Calculated properties

TiMo5 (space group P2/m) | BLYP | atomic volume: 16.3 Å³ per atom
InBP2 (space group P-4m2, No. 115), (001) plane strained biaxially by +4.5% | r²SCAN | atomic volume: 18.9 Å³ per atom
CdMg2Sn (space group F-43m, No. 216) | PBE | atomic volume: 24.6 Å³ per atom
TiNbGe2Si2 (space group F222, No. 22) | TPSS | atomic volume: 15.1 Å³ per atom